Calculations on gaseous F3NO (name: trifluoramine oxide) with binary-encounter-Bethe (BEB) theory on G0W0 levels//ωB97X-D3(BJ) (remark: not checked against measurements) yield an electron energy at the peak of the ionization cross section of 118 eV. With binary-encounter-Bethe (BEB) theory on G0W0 levels//ωB97X-D3(BJ), we obtain for gaseous SiH2(SMe2) (name: (dimethyl sulfide)dihydridosilicon) (remark: not checked against measurements) an electron energy at the peak of the ionization cross section of 60 eV. With binary-encounter-Bethe (BEB) theory on G0W0 levels//ωB97X-D3(BJ), we obtain for gaseous MgCl(NHtBu) (name: (tert-butylamido)chloromagnesium) (remark: not checked against measurements) an electron energy at the peak of the ionization cross section of 70 eV. Calculations on gaseous Sr(OH)2 (name: dihydroxostrontium) with binary-encounter-Bethe (BEB) theory on G0W0 levels//ωB97X-D3(BJ) (remark: not checked against measurements) yield an electron energy at the peak of the ionization cross section of 72 eV. With binary-encounter-Bethe (BEB) theory on G0W0 levels//ωB97X-D3(BJ), we obtain for gaseous SbEt (name: ethylantimony) (remark: not checked against measurements) an electron energy at the peak of the ionization cross section of 59 eV. Calculations on gaseous Sn(OH)(OiPr) (name: hydroxo(isopropoxo)tin) with binary-encounter-Bethe (BEB) theory on G0W0 levels//ωB97X-D3(BJ) (remark: not checked against measurements) yield an electron energy at the peak of the ionization cross section of 75 eV. With binary-encounter-Bethe (BEB) theory on G0W0 levels//ωB97X-D3(BJ), we obtain for gaseous SiMeBr3 (name: tribromo(methyl)silane) (remark: not checked against measurements) an electron energy at the peak of the ionization cross section of 62 eV. With binary-encounter-Bethe (BEB) theory on G0W0 levels//ωB97X-D3(BJ), we obtain for gaseous C3H6 (name: propene) (remark: not checked against measurements) an electron energy at the peak of the ionization cross section of 72 eV.